DFT results

Crystal  Space group  Case  Theory  Result
BiAsTe$_3$  R3m  temperature: 600, bands: hse06, carriers: holes, doping: 19  strained cells' stresses (r2SCAN+rVV10)  longitudinal modulus C$_L$ as entered in AMSET 58 GPa
Be$_3$TeSe$_2$  Imm2  -  a fit to the RPA's screening (on r2SCAN's bands)  reciprocal screening length 1.25 Å⁻¹